Q: What does TM give for Sc6Y2Sb3As5 (Imm2, #44) (remark: doubtful: it includes the strain energy of another functional's geometry)?
A: The formation energy is -1.24 eV per atom.

Q: What does LDA give for TiMo2 (P-3m1) (remark: doubtful: it includes the strain energy of another functional's geometry)?
A: The formation energy is -0.13 eV per atom.

Q: What does PBEsol give for BaNi2SnSb (P4/nmm)?
A: The formation energy is -0.51 eV per atom.

Task: estimate the MACE-MPA-0 (machine-learned potential) result for MnLiTlRbH6 (P3m1, #156).
Answer: formation energy -0.13 eV per atom